Computed values

Compound & Symmetry & Case & Theory & Result \\
\hline
CGe2Si5 & I-42m & - & r2SCAN meta-GGA & ΔE$_{f}$ 0.11 eV atom⁻¹ \\
AgCdBi & C2/m & on the lattice of AgZnBi & r2SCAN meta-GGA & average distance from each atom to its closest neighbor 2.797 Å; average nearest-neighbor distance at the 8-coordinate Cd site 2.891 Å \\
GaLa$_{4}$PS$_{2}$ & P2/m, no. 10 & - & GGA-PBEsol & ΔE$_{f}$ -1.60 eV atom⁻¹ \\
YAg$_{2}$KCl$_{6}$ & R$\bar{3}$, no. 148 & - & HSE06 hybrid DFT & computed direct gap E$_{g}$,dir 4.766 eV \\